When a Cd dopant on a Ga site complexed with a F dopant on a N site in wurtzite GaN [P6_3mc] (charge 0, spin 1/2, about C1 symmetry, nucleus: N with 3 Ga at 1.89 to 1.91 Å and 1 Cd at 2.16 Å, 3.82 Å from the atom with the most spin) is calculated with PBEsol on HSE06 geometries (remark: this charge is never the stable one), the isotropic part of the nitrogen-14 hyperfine tensor is 12.1 MHz, the axial part b of the ¹⁴N hyperfine interaction (A∥ = a_iso + 2b) is 1.62 MHz, the ¹⁴N nuclear quadrupole coupling constant is -0.71 MHz and the integrated spin magnetization in the atom's Voronoi volume is 0.036 electrons.
When a Ni dopant on an Al site in alpha-Al2O3 [R-3c] (charge -2, spin 1/2, about C1 symmetry, nucleus: Al with 6 O at 1.81 to 2.07 Å, 2.76 Å from the atom with the most spin) is calculated with DD-PBE0 on HSE06 geometries, the integrated spin magnetization in the atom's Voronoi volume is -0.001 electrons.
We ran HSE06 on r2SCAN geometries on an O atom (bonded to 1 Ga and 3 Zn; 2.78 Å from the defect) at interstitial H (charge -1; as H on metal; nearest metals Zn at 1.7 Å, Zn at 1.8 Å, Zn at 1.9 Å, Zn at 2.4 Å and Ga at 3.1 Å) in a-InGaZnO (In:Ga:Zn = 1:3:6) (remark: such values missed their lab check; a learned potential made the glass; usually not the lowest form at this charge; includes a lasting rearrangement of the glass) and found that its ¹⁷O C_Q is -3.27 MHz.
We ran r2SCAN on Pd at the Σ27 (115)[1-10] symmetric tilt grain boundary in fcc Cu (one solute atom per 1.00 nm²) (remark: this method missed its lab check) and found that its segregation energy at the most stable site, relative to a substitutional site in bulk Cu (negative = favorable segregation) is -0.31 eV.
We ran rev-vdW-DF2 on the band of the bend of CH bonded to two C and Hf (mixed with the C-C stretch of CH bonded to two C and Hf; the highest in wavenumber of 6 such; 4 modes per cell) at the reacting site after the step O-H* + HfCp2Cl2 → O-Hf(C5H5)2Cl* + HCl on α-cristobalite SiO2(101) with 4.9 single silanols per nm² (1.6 nm² cell) (remark: such values missed their lab check in r2SCAN+rVV10; the product may have lower forms) and found that its mean harmonic wavenumber weighted by IR intensity is 1430 cm^-1.
We ran rev-vdW-DF2 on the band of the Ru-C stretch of C bonded to O and Ru (mixed with the skeletal bend at C bonded to three C and Ru; skeletal bend at Ru bonded to three Al and six C; one mode per cell) at the reacting site after the step Ru(dmbd)(CO)3 → Ru(dmbd)(CO)2* + CO* (dmbd = 2,3-dimethylbutadiene) on clean Al(111) (1.1 nm² surface cell) (remark: such values missed their lab check in r2SCAN+rVV10; the product may have lower forms) and found that its ν̃_harm is 448 cm^-1.
When the reaction O-H* + O-SnMe3* → (O)2SnMe2* + CH4 (later ligand exchange; following O-H* + SnMe4 → O-SnMe3* + CH4; the grafted Sn is bonded to one O of the surface) on hydroxylated rutile SnO2(110) with 4.7 terminal OH and 4.7 bridging OH per nm² (1.29 nm² supercell) is calculated with HSE06-D3(BJ)//r2SCAN+rVV10 (remark: r2SCAN+rVV10 missed its lab check on barriers; sensitive to the slab's thickness), the forward reaction barrier, Ea,fwd is 1.29 eV and the reverse activation energy from the adsorbed products is 1.54 eV.
When gaseous TiF2(NH3) (name: amminedifluorotitanium) is calculated with G0W0@ωB97X-D3(BJ)//ωB97X-D3(BJ) (remark: not checked against measurements), the vertical ionization energy from occupied level 7 (counted from the HOMO, degenerate levels as one) is 18.8 eV, the vertical ionization energy from occupied level 8 (counted from the HOMO, degenerate levels as one) is 29.9 eV, the vertical ionization energy from occupied level 9 (counted from the HOMO, degenerate levels as one) is 34.0 eV and the vertical ionization energy from occupied level 10 (counted from the HOMO, degenerate levels as one) is 34.4 eV.
We ran HSE06 on Ru at an interstitial site in hexagonal GeO2 (most stable configuration on the diffusion path) (remark: the supercell may bias an open shell's anisotropy; not checked against measurements) and found that its lowest principal value of the force dipole tensor at defect charge q = +1, Fermi level at the top of the valence band (positive when it dilates the crystal) is -1.4 eV, its intermediate principal double-force moment of the defect (elastic dipole, positive = expansive), charge +1, Fermi level at the top of the valence band is 2.1 eV and its largest principal value of the elastic dipole tensor in charge state +1 with the Fermi level at the VBM (positive for lattice expansion) is 5.7 eV.
We ran r2SCAN on an H atom (of a hydroxyl; nearest O at 0.978 and 1.75 Å; its O has Zn at 1.99 Å (which has 4 O), In at 2.22 Å (4 O), Zn at 2.42 Å (5 O)) at interstitial H (charge -1; as a hydroxyl; nearest metals Zn at 2.5 Å, In at 2.5 Å, Zn at 2.6 Å, In at 2.7 Å and Zn at 2.7 Å) in a-In-Zn-O (cation ratio In:Zn = 1:3) (remark: such values missed their lab check, which had only other elements; a learned potential made the glass; it may ionize in a larger cell; metals trap two of the electrons, and in HSE06 such forms are almost never as stable as charge +1) and found that its electric quadrupole coupling constant C_Q of the ²H nucleus is 0.247 MHz and its quadrupolar asymmetry parameter ηQ is 0.03.
When HI(a) → H(a) + I(a) on the (111) face of iridium precovered with iodine at 5.8 atoms/nm² (supercell area of 1.03 nm²) is calculated with harmonic transition-state theory on RPBE//rev-vdW-DF2 (remark: any barrier to entering the layer is left out), the log10 of the reactive sticking coefficient at 300 °C, neglecting site blocking by the layer is -3.3.
We ran LAK on r2SCAN geometries on a Zn atom (bonded to 4 O; 1.98 Å from the defect) at an O vacancy (charge +2; the missing O was bonded to 1 In and 2 Zn; nearest metals Zn at 2.0 Å, In at 2.0 Å, Zn at 2.1 Å, Ga at 3.5 Å and In at 3.7 Å) in amorphous In-Ga-Zn oxide (In:Ga:Zn = 1:2:1) (remark: such values missed their lab check; a learned potential made the glass; includes a lasting rearrangement of the glass; the sign means little, as η is near 1) and found that its nuclear quadrupole coupling constant C_Q of ⁶⁷Zn is 29.6 MHz.